Simulation summary

rev-vdW-DF2 predicts that SnTl2Te3 (No. 12) (+2.4% (001) biaxial strain, out-of-plane dimension fixed) has an E_strained − E_unstrained of 6.263 meV/atom and a mean in-plane stress (negative in compression) of 1.103 GPa. EAM (force field) gives TiAl (P-6m2) (+2% biaxial strain in the (0001) plane) an E_strained − E_unstrained of 7.572 meV/atom and a mean in-plane stress (negative in compression) of 3.504 GPa.